Calculated properties

Formula & Space group & Method & Result \\
\hline
Nd2MgSnO6 & P21/c, monoclinic & HSE06 hybrid DFT & ρ 6.95 g/cm³; ΔE vs. competing phases 8 meV atom⁻¹ \\
Pb2OF2 & P42/nmc & HSE06 hybrid DFT & net magnetic moment μ 0.0 μB/atom \\